At the PET-MAD-S 1.6 (machine-learned potential) level, Mg2NbPd3 in P4/mmm shows an enthalpy of formation of -0.56 eV/atom.